Simulation summary

Y$_2$HoO$_4$I [P4/mmm] | HSE06 | magnetic moment: 0.50 μB per atom